Computed values

Calculations on the (001) face of Mg8Ga (I4/mmm, no. 139) (8.8-Å-thick slab) with WC (remark: doubtful: it includes the strain energy of another functional's geometry) yield a surface energy of 0.86 J/m^2.

With DFT-r2SCAN, we obtain for a (101) thin film of Mg2Y3Sc (~14 Å slab cut parallel to {301} of the tetragonal parent structure, with Ca occupying the outermost Mg sites) a work function φ of 3.10 eV.